DFT results

tetragonal Ba5Sb2OSe (P4/mmm, No. 123) was studied in MS1, where its heat of formation equals -1.7 eV/atom.
CoNi3 (Pmmn) was studied in SevenNet-l3i5 (machine-learned potential), where its heat of formation equals 0.0 eV/atom.
Within r²SCAN, La2GaAl4Si (Amm2) is found to have a heat of formation of -0.5 eV/atom.
Within r²SCAN, CeNi2P2 (I4/mmm) is found to have a heat of formation of -1.1 eV/atom.